Relaxed structures from a DFT study of Bi on P's site at the P core of the 30° Shockley partial in InP (F-43m)

They can include metastable forms and reference structures, such as a clean host or a free molecule. Learned potentials proposed many of the starting structures, and made any amorphous part.

The defect in the dipole's cell (BiIn288P287), relaxed in r2SCAN:
576
Lattice="22.3452 -20.4671 0.9988 21.172 20.4671 -0.9253 0 0 16.707" pbc="T T T"
P 13.006 9.794 -0.409
In 27.551 7.216 -0.256
P 27.513 9.772 -0.255
In 15.435 10.637 -0.276
In 29.908 10.636 -0.338
P 17.905 6.393 -0.23
P 25.145 6.374 -0.196
In 20.323 7.232 -0.192
P 20.289 9.787 -0.207
In 22.702 10.631 -0.201
P 15.467 13.197 -0.249
P 22.7 13.186 -0.161
In 17.892 14.045 -0.171
In 25.106 14.035 -0.195
In 18.014 3.841 -0.136
In 25.224 3.819 -0.136
P 17.965 16.601 -0.076
P 25.13 16.59 -0.11
In 20.388 17.47 -0.054
In 15.874 0.436 0.039
In 22.943 0.415 0.024
P 18.297 -3.836 0.211
In 27.996 -2.974 0.233
P 13.557 -0.538 0.215
In 13.566 -3.086 0.326
P 32.976 -3.738 0.367
In 11.179 -6.586 0.496
In 32.949 -6.316 0.481
P 11.23 -4.072 0.519
P 8.736 -7.29 0.625
In 6.347 -3.01 0.747
In 35.416 -2.926 0.849
P 6.39 -0.446 0.88
In 4.055 0.467 0.999
P 42.963 -0.44 1.101
In 40.567 0.422 1.168
P 35.619 -0.395 1.28
P 4.37 3.005 1.255
In 6.809 3.841 1.324
P 6.912 6.399 1.421
In 35.924 3.884 1.518
P 35.969 6.435 1.56
In 9.341 7.25 1.628
P 9.968 -0.669 1.67
P 33.52 3.126 1.689
In 31.147 7.283 1.704
P 31.131 9.828 1.734
In 11.795 10.681 1.661
P 11.889 2.917 1.752
In 14.3 3.829 1.848
P 14.244 6.384 1.76
P 28.763 6.385 1.827
In 16.672 7.228 1.847
P 16.653 9.786 1.821
In 26.313 10.624 1.84
In 28.829 3.825 1.888
P 21.53 6.378 1.904
In 23.941 7.224 1.893
P 23.905 9.78 1.884
In 19.074 10.633 1.88
P 19.091 13.19 1.92
P 26.304 13.179 1.879
In 21.506 14.044 1.937
P 31.264 -0.451 1.977
P 19.211 2.974 1.97
P 26.43 2.972 1.957
In 21.617 3.824 1.975
P 21.564 16.601 2.031
In 23.974 17.466 2.005
P 24.177 -0.44 2.109
In 19.356 0.423 2.139
In 26.577 0.418 2.07
In 21.928 -16.619 2.249
P 16.956 -0.431 2.194
In 12.229 0.4 2.167
P 19.525 -17.485 2.298
P 22.002 -14.061 2.334
In 24.416 -13.208 2.337
In 21.995 -6.391 2.338
P 21.93 -3.837 2.263
In 17.11 -2.985 2.308
In 24.343 -2.99 2.268
In 33.509 0.66 2.332
In 17.199 -13.197 2.398
P 17.203 -10.644 2.429
P 24.443 -10.649 2.369
In 19.609 -9.795 2.376
In 26.862 -9.8 2.412
P 19.585 -7.239 2.36
P 26.855 -7.242 2.381
P 14.725 -3.876 2.438
P 29.231 -3.832 2.354
In 31.653 -2.948 2.392
In 14.76 -6.428 2.463
In 29.276 -6.387 2.455
In 9.964 -3.128 2.507
P 31.717 -10.65 2.565
In 12.377 -9.83 2.573
P 12.36 -7.282 2.621
P 34.163 -7.212 2.598
In 7.532 -6.444 2.722
In 36.598 -6.395 2.827
P 7.556 -3.894 2.785
In 7.818 0.426 2.813
P 36.658 -3.837 2.919
In 39.105 -3.008 3.018
P 2.969 -0.441 3.105
P 39.369 -0.46 3.237
In 0.581 0.434 3.164
In 36.979 0.372 3.349
P 8.125 2.932 3.37
P 37.094 2.956 3.57
P 10.575 6.318 3.72
In 34.775 7.263 3.667
In 10.584 3.732 3.757
In 32.381 3.986 3.805
P 32.345 6.514 3.796
In 12.995 7.216 3.829
P 13.003 9.789 3.768
In 29.927 10.654 3.835
P 17.888 6.373 3.949
In 27.559 7.236 3.917
P 27.526 9.792 3.92
In 15.43 10.637 3.9
P 15.454 13.2 3.928
P 15.53 2.967 3.97
P 30.038 2.968 3.962
In 17.958 3.816 4.027
In 25.227 3.825 4.039
P 25.155 6.381 3.979
In 20.309 7.222 3.985
P 20.286 9.78 3.969
In 22.701 10.632 3.975
P 22.714 13.192 4.014
In 17.879 14.041 4.011
In 25.124 14.049 3.981
In 30.124 0.389 4.105
P 22.827 2.97 4.069
P 17.942 16.597 4.113
P 25.189 16.611 4.064
In 20.361 17.462 4.128
P 20.588 -0.44 4.213
P 27.733 -0.446 4.195
In 15.662 0.422 4.241
In 22.981 0.419 4.19
P 23.111 -17.475 4.34
In 25.524 -16.607 4.347
In 20.726 -2.991 4.349
In 18.311 -16.632 4.393
P 25.618 -14.05 4.433
In 20.792 -13.209 4.427
P 23.208 -7.241 4.433
P 18.325 -3.844 4.388
P 25.564 -3.842 4.375
In 27.983 -2.987 4.416
P 13.223 -0.442 4.388
P 18.387 -14.07 4.472
In 28.041 -13.198 4.497
P 20.812 -10.65 4.461
P 28.085 -10.636 4.514
In 16.005 -9.81 4.532
In 23.224 -9.798 4.452
P 15.983 -7.261 4.532
In 18.382 -6.398 4.453
In 25.626 -6.396 4.457
P 32.99 -3.724 4.541
In 13.48 -2.994 4.489
P 13.605 -10.661 4.628
In 30.508 -9.772 4.63
P 30.528 -7.204 4.567
In 11.118 -6.371 4.683
In 32.952 -6.306 4.656
P 11.065 -3.781 4.712
P 8.734 -7.26 4.801
In 6.431 -3.002 4.913
In 35.457 -2.968 5.02
P 6.73 -0.441 5.004
In 4.286 0.43 5.138
In 33.596 0.653 5.13
P 42.877 -0.446 5.292
In 40.488 0.425 5.372
P 4.432 2.985 5.407
In 6.87 3.822 5.45
P 35.842 -0.472 5.484
P 6.924 6.386 5.575
In 35.952 3.891 5.678
P 35.979 6.439 5.743
In 9.354 7.22 5.773
In 11.791 10.68 5.834
P 11.846 2.878 5.904
P 33.565 3.103 5.862
P 14.227 6.359 5.939
In 31.142 7.297 5.902
P 31.13 9.84 5.916
In 14.276 3.794 6.031
In 28.821 3.833 6.029
P 28.76 6.392 6
In 16.657 7.216 6.023
P 16.648 9.777 5.994
In 26.311 10.62 6.017
P 19.195 2.973 6.126
P 26.427 2.972 6.13
In 21.607 3.821 6.143
P 21.529 6.376 6.077
In 23.941 7.221 6.066
P 23.903 9.777 6.059
In 19.071 10.625 6.054
P 19.094 13.183 6.091
P 26.3 13.175 6.061
In 21.508 14.042 6.107
P 31.471 -0.378 6.18
P 21.572 16.601 6.194
In 23.98 17.476 6.16
P 16.97 -0.439 6.286
P 24.153 -0.445 6.302
In 19.365 0.423 6.27
In 26.542 0.418 6.271
In 21.901 -16.614 6.427
P 21.931 -3.841 6.45
P 19.499 -17.483 6.475
P 21.992 -14.056 6.511
In 24.402 -13.192 6.514
P 24.44 -10.635 6.545
P 19.586 -7.241 6.545
In 21.996 -6.395 6.521
P 14.715 -3.862 6.546
P 29.257 -3.801 6.527
In 17.106 -2.991 6.46
In 24.342 -2.994 6.451
In 17.209 -13.198 6.575
P 17.209 -10.646 6.614
In 19.613 -9.796 6.557
In 26.859 -9.785 6.589
P 26.862 -7.226 6.558
In 14.762 -6.417 6.613
In 29.283 -6.359 6.631
In 31.682 -2.901 6.568
In 12.105 0.4 6.582
P 31.722 -10.672 6.727
In 12.378 -9.83 6.709
P 12.364 -7.282 6.71
P 34.159 -7.214 6.773
In 7.528 -6.453 6.91
In 9.927 -3.103 6.934
In 36.595 -6.401 7.016
P 7.528 -3.905 7.003
P 36.646 -3.845 7.127
In 39.085 -2.995 7.208
P 2.997 -0.429 7.188
In 7.677 0.451 7.232
In 0.602 0.435 7.277
P 39.31 -0.444 7.463
In 36.919 0.452 7.606
P 8.075 2.974 7.564
P 9.928 -0.625 7.755
P 37.096 3.006 7.763
In 34.763 7.276 7.842
In 10.552 3.755 7.885
P 10.565 6.336 7.891
P 13.004 9.794 7.942
In 32.367 3.902 7.954
P 32.354 6.455 7.962
In 12.991 7.221 8.001
In 29.911 10.643 8.015
P 15.558 2.975 8.142
P 30.001 3.002 8.129
P 17.897 6.387 8.122
In 27.553 7.22 8.097
P 20.285 9.782 8.146
P 27.516 9.776 8.098
In 15.434 10.631 8.076
P 15.466 13.193 8.104
In 30.18 0.455 8.21
P 22.826 2.967 8.236
In 17.973 3.835 8.194
In 25.229 3.821 8.215
P 25.147 6.376 8.156
In 20.317 7.227 8.159
In 22.699 10.628 8.151
P 22.699 13.185 8.192
In 17.891 14.042 8.182
In 25.105 14.035 8.158
P 25.128 16.591 8.242
P 27.785 -0.429 8.344
P 17.965 16.599 8.277
In 20.387 17.469 8.299
P 20.541 -0.436 8.391
In 15.86 0.44 8.393
In 22.945 0.414 8.375
P 23.117 -17.475 8.495
In 25.531 -16.607 8.482
In 20.708 -2.987 8.523
P 13.521 -0.479 8.515
In 18.324 -16.622 8.585
P 25.62 -14.05 8.59
In 20.796 -13.205 8.61
P 20.819 -10.647 8.642
In 23.23 -9.795 8.635
P 23.216 -7.238 8.613
In 18.368 -6.395 8.63
In 25.633 -6.389 8.637
P 18.303 -3.838 8.56
P 25.578 -3.834 8.553
In 27.997 -2.972 8.589
P 18.392 -14.063 8.656
In 28.045 -13.205 8.651
P 28.084 -10.641 8.681
In 15.99 -9.808 8.704
P 15.965 -7.254 8.698
P 30.523 -7.205 8.736
P 32.976 -3.735 8.72
In 13.552 -3.037 8.656
P 13.578 -10.635 8.804
In 30.505 -9.773 8.785
In 11.18 -6.568 8.847
In 32.949 -6.313 8.833
P 11.229 -4.051 8.864
P 8.739 -7.282 8.979
In 6.344 -3.007 9.095
In 35.417 -2.925 9.202
P 6.384 -0.443 9.222
In 4.05 0.469 9.344
P 42.963 -0.441 9.456
In 40.568 0.423 9.522
P 35.62 -0.394 9.634
P 4.363 3.008 9.579
In 6.794 3.853 9.61
P 6.907 6.408 9.753
In 35.925 3.883 9.874
P 35.97 6.434 9.914
In 9.334 7.268 9.926
P 9.969 -0.637 9.998
P 11.891 2.919 9.987
P 33.521 3.126 10.044
In 11.796 10.685 10.011
P 14.247 6.387 10.106
In 31.148 7.284 10.056
P 31.131 9.83 10.086
In 14.302 3.833 10.194
In 28.829 3.826 10.241
P 28.764 6.386 10.18
In 16.677 7.229 10.203
In 23.943 7.226 10.244
P 16.655 9.787 10.175
P 23.907 9.782 10.235
In 19.076 10.634 10.233
In 26.315 10.628 10.193
P 26.307 13.184 10.231
P 31.264 -0.451 10.332
P 19.216 2.972 10.285
P 26.431 2.972 10.31
In 21.62 3.824 10.312
P 21.532 6.379 10.253
P 19.093 13.192 10.273
In 21.507 14.045 10.29
In 26.577 0.419 10.424
P 21.567 16.603 10.384
In 23.977 17.47 10.357
P 16.956 -0.433 10.538
P 24.177 -0.44 10.462
In 12.234 0.41 10.52
In 19.355 0.423 10.484
In 21.929 -16.618 10.603
P 21.93 -3.837 10.618
In 24.343 -2.99 10.624
P 19.526 -17.485 10.653
P 22.003 -14.061 10.688
In 24.416 -13.207 10.69
P 24.443 -10.649 10.724
In 19.61 -9.795 10.731
P 19.586 -7.24 10.714
P 26.855 -7.242 10.737
In 21.996 -6.391 10.694
P 14.727 -3.881 10.748
P 29.232 -3.831 10.71
In 17.11 -2.986 10.652
In 31.653 -2.948 10.746
In 33.509 0.66 10.686
In 17.2 -13.198 10.753
P 17.204 -10.644 10.783
In 26.863 -9.8 10.766
In 14.761 -6.431 10.798
In 29.276 -6.387 10.812
In 9.965 -3.105 10.849
P 31.716 -10.638 10.893
In 12.376 -9.826 10.924
P 34.164 -7.209 10.949
P 12.36 -7.276 10.969
In 7.534 -6.435 11.075
P 7.559 -3.882 11.135
In 7.812 0.428 11.15
In 36.599 -6.393 11.178
P 36.659 -3.836 11.272
In 39.106 -3.007 11.371
P 2.977 -0.437 11.459
In 0.586 0.436 11.517
P 39.371 -0.46 11.592
In 36.98 0.373 11.704
P 8.029 2.947 11.677
In 10.426 3.842 11.826
P 37.097 2.957 11.926
P 10.559 6.39 12.029
In 34.774 7.264 12.019
P 32.345 6.514 12.149
P 13.006 9.796 12.12
In 32.38 3.985 12.159
In 13.009 7.221 12.173
In 29.927 10.653 12.186
P 15.591 2.967 12.287
P 30.036 2.968 12.317
P 17.9 6.378 12.301
P 25.154 6.381 12.331
In 20.318 7.228 12.336
In 27.559 7.236 12.27
P 20.293 9.786 12.321
P 27.525 9.791 12.272
In 15.433 10.645 12.251
In 22.706 10.637 12.327
P 15.456 13.207 12.28
In 25.127 14.054 12.333
P 22.823 2.972 12.415
In 18.004 3.818 12.356
In 25.224 3.825 12.39
P 22.718 13.196 12.367
In 17.882 14.045 12.363
P 25.193 16.617 12.417
In 22.978 0.42 12.542
In 30.123 0.389 12.459
P 17.945 16.601 12.467
In 20.365 17.465 12.481
P 20.585 -0.437 12.562
P 27.731 -0.448 12.55
In 15.67 0.417 12.591
P 23.122 -17.473 12.69
In 18.314 -16.631 12.75
In 25.539 -16.608 12.693
P 18.32 -3.843 12.738
P 25.564 -3.843 12.731
In 20.721 -2.989 12.701
P 13.251 -0.495 12.716
P 18.389 -14.069 12.828
P 25.624 -14.051 12.783
In 20.794 -13.209 12.783
In 28.047 -13.201 12.842
P 20.813 -10.649 12.817
In 23.226 -9.799 12.809
P 23.208 -7.242 12.789
In 18.379 -6.397 12.805
In 25.626 -6.398 12.814
In 13.498 -3.034 12.812
In 27.982 -2.989 12.772
P 28.089 -10.64 12.865
In 16.004 -9.808 12.883
P 15.979 -7.257 12.877
P 30.531 -7.212 12.919
P 32.99 -3.726 12.895
P 13.604 -10.66 12.979
In 30.514 -9.783 12.979
In 11.116 -6.367 13.032
In 32.953 -6.308 13.01
P 11.064 -3.776 13.058
P 8.733 -7.261 13.153
In 6.437 -2.994 13.265
In 35.457 -2.969 13.373
P 6.747 -0.431 13.359
In 4.297 0.43 13.494
In 33.595 0.653 13.485
P 42.882 -0.443 13.646
In 40.492 0.427 13.726
P 35.841 -0.471 13.837
P 4.433 2.986 13.763
In 6.866 3.831 13.824
P 6.924 6.39 13.93
In 35.952 3.892 14.031
P 35.978 6.441 14.096
In 9.353 7.213 14.133
Bi 11.816 2.875 14.163
P 33.565 3.104 14.216
In 11.794 10.679 14.19
P 14.267 6.413 14.292
In 31.14 7.295 14.255
P 16.665 9.81 14.347
P 31.128 9.838 14.268
In 28.817 3.831 14.383
In 14.486 3.866 14.389
P 21.531 6.377 14.431
P 28.758 6.39 14.353
In 23.941 7.22 14.419
In 16.69 7.257 14.376
P 23.902 9.776 14.413
In 19.087 10.643 14.408
In 26.31 10.615 14.37
P 19.102 13.198 14.445
P 26.293 13.168 14.414
P 31.47 -0.38 14.534
P 19.203 2.977 14.481
P 26.421 2.972 14.483
In 21.613 3.822 14.497
In 21.515 14.051 14.461
P 21.577 16.607 14.548
In 23.986 17.48 14.514
P 16.975 -0.442 14.638
In 19.369 0.427 14.624
In 26.539 0.418 14.625
P 24.149 -0.444 14.655
P 19.508 -17.482 14.829
In 21.914 -16.615 14.782
P 21.926 -3.839 14.804
In 17.103 -2.995 14.814
In 24.338 -2.993 14.805
P 21.998 -14.057 14.865
In 17.207 -13.194 14.929
In 24.411 -13.197 14.87
P 24.445 -10.64 14.899
In 19.611 -9.794 14.911
In 26.866 -9.792 14.946
P 19.582 -7.238 14.899
P 26.865 -7.232 14.913
In 21.993 -6.393 14.874
P 14.714 -3.873 14.898
P 29.258 -3.809 14.882
In 31.682 -2.903 14.922
P 17.205 -10.641 14.968
In 14.762 -6.426 14.965
In 29.288 -6.369 14.987
In 12.123 0.182 14.974
P 31.726 -10.677 15.083
In 12.376 -9.832 15.059
P 12.362 -7.284 15.059
P 34.161 -7.214 15.127
In 7.521 -6.467 15.262
In 9.913 -3.147 15.295
In 36.595 -6.399 15.37
P 7.512 -3.923 15.356
P 36.646 -3.843 15.48
P 3.006 -0.425 15.545
In 39.085 -2.994 15.561
In 0.609 0.436 15.632
In 7.689 0.451 15.6
P 39.311 -0.443 15.815
In 36.919 0.452 15.959
P 8.035 2.976 15.96
P 9.905 -0.688 16.142
P 37.097 3.007 16.115
In 34.762 7.277 16.195
In 32.365 3.902 16.306
P 10.554 6.372 16.28
P 32.353 6.456 16.315
In 10.469 3.803 16.427
In 12.997 7.219 16.362
P 15.612 2.977 16.533
P 29.999 3.002 16.482
In 30.178 0.454 16.563
P 22.819 2.968 16.598
P 20.538 -0.433 16.749
P 27.784 -0.431 16.696
P 23.128 -17.475 16.854
In 18.326 -16.621 16.936
In 25.547 -16.612 16.85
P 25.628 -14.055 16.95
P 25.577 -3.835 16.905
In 20.703 -2.985 16.879
P 18.392 -14.061 17.007
In 20.797 -13.205 16.962
In 28.054 -13.214 17.02
P 20.818 -10.647 16.994
P 28.089 -10.65 17.04
In 23.23 -9.796 16.987
P 23.215 -7.239 16.965
In 18.364 -6.393 16.985
In 25.633 -6.391 16.988
In 15.987 -9.803 17.061
P 15.958 -7.247 17.061
P 30.527 -7.218 17.094
P 13.576 -10.634 17.157
In 30.514 -9.79 17.15
